Q: What does r2SCAN on HSE06 geometries give for N on O's site next to Ti on Hf's site in monoclinic HfO2 [P21/c] (charge +2, spin 1/2, on the O site with 3 Hf at a mean 2.08 Å, about C1 symmetry, nucleus: Ti with 6 O at 1.92 to 2.26 Å and 1 N at 2.01 Å, part of the defect, 2.01 Å from the atom with the most spin)?
A: The net spin on the atom (in its Voronoi cell) is -0.036 electrons.

Q: What does r2SCAN on HSE06 geometries give for Ni on Si's site in 3C-SiC [F-43m] (3C polytype, charge -1, spin 3/2, about Td symmetry, nucleus: C with 3 Si at 1.85 Å and 1 Ni at 1.98 Å, 1.98 Å from the atom with the most spin, mean of 4 alike)?
A: The net spin on the atom (in its Voronoi cell) is 0.226 electrons.